* Nb₃B₄ in Immm, #71: hybrid DFT (HSE06) (remark: not checked against measurements) specific Sharvin conductance, (001) plane 0.608 ×10¹⁵ S/m², specific Sharvin conductance, (100) plane 0.801 ×10¹⁵ S/m², specific Sharvin conductance, (010) plane 0.709 ×10¹⁵ S/m², specific Sharvin conductance, (110) plane 0.719 ×10¹⁵ S/m², specific Sharvin conductance, (101) plane 0.794 ×10¹⁵ S/m², specific Sharvin conductance, (011) plane 0.704 ×10¹⁵ S/m²
* Nb₅B₆ in Cmmm, #65, with b the longer of the a and b axes: TASK (remark: not checked against measurements) specific Sharvin conductance, (111) plane 0.581 ×10¹⁵ S/m², ballistic conductance per area, mean over all planes 0.593 ×10¹⁵ S/m²